Computed values

compound, system, method, remark, formation energy (charge +1) [eV], formation energy (charge -1) [eV]
O-site F dopant in a-InGaZnO4, "at an O site originally bonded to Ga at 1.89 Å, Zn at 2.02 Å, In at 2.18 Å, Fermi level at the conduction band minimum, against ½F2 and ½O2", HISS, a learned potential made the glass; not checked against measurements; one site in one model, -0.64, 1.38